First-principles data

ordered Hf0.5Zr0.5S2 in P2/m, biaxially strained by -1.6% in the (001) plane | r²SCAN+D3(BJ) | longest S–neighbour distance in the first coordination sphere: 2.566 Å | out-of-plane strain ε⊥ for the (001) orientation: 0.423 %